DFT results

Formula; Space group; Method; Remark; Result
Li2IrMoO6; No. 146; PET-OMat-S (machine-learned potential); -; elastic tensor component C44 128.2 GPa
ordered InSe0.5S0.5; No. 156; MACE-MPA-0+D3(BJ) (machine-learned potential); -; elastic tensor component C44 9.52 GPa
TiCuBi; No. 194; SevenNet-l3i5 (machine-learned potential); doubtful: it relaxed to a cell whose proportions differ from the given one's by over 8%; "elastic tensor component C44 23.83 GPa; νH 0.459"
Hg2SSe; P63mc; SevenNet-l3i5 (machine-learned potential); -; "elastic tensor component C44 11.26 GPa; νH 0.372; polycrystalline longitudinal sound velocity 2.917 km s⁻¹; transverse sound velocity vt of the polycrystalline aggregate 1.316 km s⁻¹; Debye temperature ΘD from the average sound velocity 143.8 K"
Mg2ZrSiO6; No. 146; SevenNet-0+D3(BJ) (machine-learned potential); -; "elastic tensor component C44 77.72 GPa; νH 0.260; polycrystalline longitudinal sound velocity 7.691 km s⁻¹; transverse sound velocity vt of the polycrystalline aggregate 4.379 km s⁻¹; Debye temperature ΘD from the average sound velocity 671.2 K"
GaAlAsSb; R3m; PET-OMat-S (machine-learned potential); -; elastic tensor component C44 28.25 GPa
GaIn2PAs2; No. 156; PET-OMAD-S (machine-learned potential); -; "elastic tensor component C44 25.26 GPa; νH 0.290; empirically estimated Vickers hardness 4.394 GPa; polycrystalline longitudinal sound velocity 4.339 km s⁻¹; transverse sound velocity vt of the polycrystalline aggregate 2.361 km s⁻¹; Debye temperature ΘD from the average sound velocity 266.5 K"
TiCrC2; No. 123; MACE-MPA-0 (machine-learned potential); not the ground state; "elastic tensor component C44 138.0 GPa; νH 0.253; polycrystalline longitudinal sound velocity 9.174 km s⁻¹; transverse sound velocity vt of the polycrystalline aggregate 5.277 km s⁻¹; Debye temperature ΘD from the average sound velocity 833.3 K"
ordered Ga0.5Al0.5Sb; No. 156; PET-OMAD-S (machine-learned potential); -; elastic tensor component C44 22.60 GPa
Ge3C; No. 186; PET-OMat-S (machine-learned potential); -; "elastic tensor component C44 46.35 GPa; νH 0.266; empirically estimated Vickers hardness 6.797 GPa; polycrystalline longitudinal sound velocity 5.105 km s⁻¹; transverse sound velocity vt of the polycrystalline aggregate 2.882 km s⁻¹; Debye temperature ΘD from the average sound velocity 366.8 K"
Bi2RuFeO6; No. 146; MACE-MPA-0 (machine-learned potential); doubtful: the cell's symmetry or starting geometry may have kept it from a lower structure; elastic tensor component C44 45.57 GPa
SnSi5; P3m1; PBEsol; -; "elastic tensor component C44 43.68 GPa; νH 0.256; empirically estimated Vickers hardness 6.967 GPa; polycrystalline longitudinal sound velocity 6.593 km s⁻¹; transverse sound velocity vt of the polycrystalline aggregate 3.778 km s⁻¹; Debye temperature ΘD from the average sound velocity 444.7 K"
Li2Ag; P6/mmm; PET-MAD-S 1.6 (machine-learned potential); -; "elastic tensor component C44 9.91 GPa; νH 0.302; polycrystalline longitudinal sound velocity 3.514 km s⁻¹; transverse sound velocity vt of the polycrystalline aggregate 1.870 km s⁻¹; Debye temperature ΘD from the average sound velocity 247.3 K"
TmCo3Ag2; P6/mmm; PET-OMat-S (machine-learned potential); -; elastic tensor component C44 42.68 GPa
BaAgAs; No. 194; MACE-MPA-0 (machine-learned potential); -; "elastic tensor component C44 23.91 GPa; νH 0.227; polycrystalline longitudinal sound velocity 3.544 km s⁻¹; transverse sound velocity vt of the polycrystalline aggregate 2.106 km s⁻¹; Debye temperature ΘD from the average sound velocity 227.9 K"
Hg2Zn2S3Se; P3m1; LDA; -; "elastic tensor component C44 19.54 GPa; νH 0.357; polycrystalline longitudinal sound velocity 3.865 km s⁻¹; transverse sound velocity vt of the polycrystalline aggregate 1.824 km s⁻¹; Debye temperature ΘD from the average sound velocity 216.9 K"